First-principles data

r2SCAN ΔSCF on r2SCAN+rVV10 geometries run on bare Ir(111) slab, surface Ir atom (bonded to 9 Ir, and to F of the adsorbate; level with the adsorbate-free surface's top heavy atom; one of 2 alike) beside reacted F2 (split into 2 × F (on Ir)), surface concentration Γ = 0.98 nm⁻² (remark: its lab check passed, but had no case like this; other products may be lower) finished: Ir 4f7/2 core-level binding energy relative to E_F (calibrated against one experimental peak) = 60.94 eV, Ir 4f7/2 CLS relative to the substrate component = 0.13 eV, ΔBE_initial(Ir 4f7/2) vs. substrate peak = 0.15 eV, Ir 4f7/2 XPS shift due to final-state effects, measured from the substrate's own peak = -0.02 eV